First-principles data

crystal & system & theory & remark & c-axis longitudinal speed of sound under open-circuit conditions [km s⁻¹] \\
\hline
wurtzite ZnO with 8.33% Na on the cation sublattice compensated by V_O on 4.17% of O sites & unstressed, disorder represented by a single Zn44Na4O46 quasirandom cell & LDA & not checked against measurements & 6.09 \\
GaN (wurtzite), Ca content 8.33% and Nb content 4.17% of cation sites & unstressed, disorder represented by a single Ga42Ca4Nb2N48 quasirandom cell & r2SCAN & not checked against measurements & 7.45 \\
GaN (wurtzite), Ca content 4.17% and Ge content 4.17% of cation sites & unstressed, disorder represented by a single Ga44Ca2Ge2N48 quasirandom cell & HSE06 & not checked against measurements & 7.98 \\
wurtzite ZnO with Li on 8.33% of the cation sites and Y on 8.33% of the cation sites & stress-free, one quasi-random Zn40Li4Y4O48 cell & LDA & not checked against measurements & 5.94 \\
GaN (wurtzite), Be content 25% and Zr content 25% of cation sites & unstressed, disorder represented by a single Ga24Be12Zr12N48 quasirandom cell & PBEsol & not checked against measurements & 6.94 \\
wz-ZnO with Sn and compensating vacancies on 2.08% and 2.08% of the cation lattice sites, respectively & unstressed, disorder represented by a single Zn46SnO48 quasirandom cell & r²SCAN+rVV10 & not checked against measurements & 6.13 \\